First-principles data

Crystal	Symmetry	Functional	Remark	net magnetic moment μ [Bohr magnetons per atom]
Nb$_{3}$SiTe$_{6}$	Pnma	r2SCAN+rVV10	the magnetic order is undecided	0.0
Pt15CuSi8	I-4m2	DFT (r2SCAN)	-	0.0
TiTl$_{2}$O$_{3}$	Pnma	hybrid DFT (HSE06)	-	0.0
Tl2CaSe2	Ibam	r2SCAN+rVV10	-	0.0
InCd$_{2}$Pt	P4$_{2}$/mnm	r2SCAN+rVV10	-	0.0
Bi$_{25}$O$_{38}$	P1	DFT (r2SCAN)	the magnetic order is undecided	0.0
AuAg$_{3}$O$_{2}$	R$\bar{3}$m	DFT (r2SCAN)	-	0.0
ZnYPO	P4/nmm	r2SCAN+rVV10	-	0.0
WSn$_{15}$Ni$_{16}$O$_{48}$	R3	r2SCAN+U	-	0.0
CrFe11Si4	P4mm	DFT (r2SCAN)	the magnetic order is undecided	0.0
Ca23CdZr4O32	Cmmm	r2SCAN0	-	0.0
Ba$_{4}$NaB$_{3}$N$_{6}$	Im$\bar{3}$m	DFT (r2SCAN)	-	0.0
MgLi$_{4}$Sb$_{2}$	R3m	r2SCAN+rVV10	-	0.0
ScSbS$_{3}$	P2$_{1}$/m	r2SCAN+D4	-	0.0
Pt$_{2}$Ba	Fd$\bar{3}$m	DFT (r2SCAN)	-	0.0
NiZr$_{5}$Sb$_{3}$	P6$_{3}$/mcm	DFT (r2SCAN)	-	0.0